First-principles data

With r2SCAN, we obtain for NaBS2O8 in No. 13 (at 300 kelvin) a frequency below which phonons contribute 50% of κL in 100 nm grains of 87 cm-1. Calculations on CsMn(CN)3 in No. 225 (at 600 kelvin) with r2SCAN yield a frequency below which phonons contribute 50% of κL in 100 nm grains of 130 cm-1 and a frequency below which phonons contribute 90% of κL in 100 nm grains of 353 cm-1. Calculations on low-temperature libethenite (Cu2(PO4)(OH)) (at 300 kelvin) with r2SCAN yield a frequency below which phonons contribute 50% of κL in 100 nm grains of 66 cm-1 and a frequency below which phonons contribute 90% of κL in 100 nm grains of 336 cm-1. Calculations on Ba2CaWN4 in No. 70 (at 300 kelvin) with r2SCAN yield a frequency below which phonons contribute 50% of κL in 100 nm grains of 71 cm-1. Calculations on RbLu(SO4)2 in No. 13 (at 600 kelvin) with r2SCAN yield a frequency below which phonons contribute 90% of κL in 100 nm grains of 1149 cm-1. With r2SCAN+U, we obtain for MnP4O11 in No. 14 (at 300 kelvin) a frequency below which phonons contribute 50% of κL in 100 nm grains of 72 cm-1 and a frequency below which phonons contribute 90% of κL in 100 nm grains of 426 cm-1. With r2SCAN, we obtain for LaCu7O12 in Im-3 (at 600 K) a frequency below which phonons contribute 50% of κL in 100 nm grains of 98 cm-1 and a frequency below which phonons contribute 90% of κL in 100 nm grains of 247 cm-1.